The Os interstitial in elemental silicon-I (charge +1, spin 1/2, about D2d symmetry, nucleus: Si with 4 Si at 2.35 to 2.36 Å, 4.5 Å from the atom with the most spin, mean of 8 alike) was studied in PBEsol on HSE06 geometries (remark: sensitive to the k-mesh), where its Voronoi atomic spin population ρ equals 0.005 electrons.
Within r²SCAN on HSE06 geometries, the B-O pair (B_C–O_C) in 4H-carborundum (4H polytype, charge 0, spin 1/2, on the hexagonal site of C and the quasi-cubic site of C, about Cs symmetry, nucleus: C with 4 Si at 1.87 to 1.89 Å, 4.62 Å from the atom with the most spin) is found to have a Voronoi atomic spin population ρ of 0.018 electrons.
As on Hf's site in monoclinic HfO2 (P21/c) (charge -2, spin 1/2, about C1 symmetry, nucleus: Hf with 7 O at 1.96 to 2.27 Å, 3.29 Å from the atom with the most spin) was studied in HSE06 (remark: this charge is never the stable one), where its Voronoi atomic spin population ρ equals 0.004 electrons and its d-projected spin magnetization within the atom's PAW sphere equals 0.004 electrons.